monoclinic MgTi$_{2}$O$_{2}$(PO$_{4}$)$_{2}$ (P2$_{1}$/c), Al on the Ti site ($\mathrm{Al_{Ti}}$)
functional: r2SCAN with HSE06 band edges
zero-phonon line (ZPL) for electron capture at q = 0: 3.20 eV
Franck–Condon shift for electron capture at charge 0: 1.65 eV
avg. phonon energy (e⁻ capture at q = 0): 66 meV
lower bound on the Huang–Rhys factor S for electron capture in charge state 0: 24.8
classical electron capture barrier for charge state 0: 0.37 eV
emission peak energy for radiative electron capture in charge state 0: 1.55 eV

ilmenite-type lithium niobate (R$\bar{3}$), vacant O site ($\mathrm{Va_{O}}$)
functional: DFT-HSE06
remark: further charges may be stable
transition level (0/2+) above E$_{v}$: 3.99 eV
transition level (0/2+) below E$_{c}$: 1.51 eV
acceptor level (-/0) above E$_{v}$: 4.72 eV
acceptor level (-/0) below E$_{c}$: 0.77 eV
double acceptor level (2-/-) above E$_{v}$: 4.79 eV
double acceptor level (2-/-) below E$_{c}$: 0.71 eV

rhombohedral CsIO$_{3}$ (cesium iodate) (R3m), (11$\bar{2}$0) slab, O termination above CsIO, from the bulk band edges
functional: DFT-HSE06
electron affinity: 2.63 eV

tetragonal La$_{2}$Au$_{4}$Ga$_{3}$Al (P$\bar{4}$m2), neutral vacant La site ($\mathrm{Va_{La}}$), La-rich growth conditions
functional: DFT-r2SCAN
defect formation energy without geometry optimisation: 4.33 eV

(001)-oriented triclinic Cs$_{4}$B$_{9}$S$_{9}$ surface (P$\bar{1}$), Cs termination above S and Cs
functional: DFT-r2SCAN
occupied surface-state energy referenced to the valence band top: 0.20 eV
direction-averaged surface stress (tensile positive): 0.0 N/m

corundum-type Mg$_{4}$Ta$_{2}$O$_{9}$, vacant Mg site ($\mathrm{Va_{Mg}}$), Wyckoff 4d, x = 1/3, y = 2/3, z = 0.02
functional: r2SCAN with HSE06 band edges
PL band width W(300 K) for electron capture by the -1 state: 0.75 eV

corundum (aluminum oxide), Zn–N defect pair ($\mathrm{Zn_{Al}}$–$\mathrm{N_{O}}$)
functional: DFT-r2SCAN
association energy ($\mathrm{N_{O}}^{2+}$ + $\mathrm{Zn_{Al}}^{0}$ ⇌ ($\mathrm{N_{O}}$-$\mathrm{Zn_{Al}}$)$^{2+}$, positive if bound): 1.37 eV
association energy ($\mathrm{N_{O}}^{+}$ + $\mathrm{Zn_{Al}}^{-}$ ⇌ ($\mathrm{N_{O}}$-$\mathrm{Zn_{Al}}$)$^{0}$, positive if bound): 1.06 eV
association energy ($\mathrm{N_{O}}^{0}$ + $\mathrm{Zn_{Al}}^{-}$ ⇌ ($\mathrm{N_{O}}$-$\mathrm{Zn_{Al}}$)$^{-}$, positive if bound): 0.22 eV
association energy ($\mathrm{N_{O}}^{-}$ + $\mathrm{Zn_{Al}}^{-}$ ⇌ ($\mathrm{N_{O}}$-$\mathrm{Zn_{Al}}$)$^{2-}$, positive if bound): -0.64 eV

(010)-oriented monoclinic C$_{10}$H$_{8}$O$_{6}$Zn surface (C2/c), 2 H termination above 2 O
functional: r2SCAN+rVV10
γ$_{surf}$: 0.35 J m⁻²

tetragonal Mo$_{2}$FeB$_{2}$ (molybdenum iron boride) (P4/mbm), (110) slab, a half layer of B termination above Mo$_{2}$B$_{2}$
functional: DFT-r2SCAN
vacuum work function: 4.88 eV

(001)-oriented cotunnite-type strontium hydride surface (Pnma), H termination above Sr, from the bulk band edges
functional: DFT-r2SCAN
electron affinity: 0.91 eV

(100)-oriented orthorhombic VCr$_{2}$Ga surface (Ama2), a half layer of Cr termination above VCrGa, pattern: 2 of 2 that end so
functional: DFT-r2SCAN
sphere-integrated magnetisation of the outermost chromium atoms: 3.47 μ_B
sphere-integrated magnetisation of the outermost vanadium atoms: 1.85 μ_B

(102)-oriented tetragonal SrSnF$_{4}$ surface (P4/nmm), F termination above F and F
functional: r2SCAN+rVV10
shift of the outer F atoms toward the vacuum, relative to the slab midplane: -0.24 angstrom

In3SeS3 (I-43m), (100) surface, ending in S over In3SeS2
functional: DFT-r2SCAN
shift of the outer S atoms toward the vacuum, relative to the slab midplane: 0.34 angstrom

rutile SnO2 (P42/mnm), N on O's site next to Sb on Sn's site
functional: PBE0
donor level (0/+) above E$_{v}$: 2.15 eV

(101)-oriented chalcopyrite silver thiogallate surface (I$\bar{4}$2d), S termination above Ga, from the bulk band edges
functional: DFT-HSE06
ionization potential (IP): 6.60 eV

cubic SrSiO$_{3}$ (strontium metasilicate) (Pm$\bar{3}$m), P on the Si site ($\mathrm{P_{Si}}$)
functional: r2SCAN with HSE06 band edges
transition level (-/+) above E$_{v}$: 3.71 eV
transition level (-/+) below E$_{c}$: 1.00 eV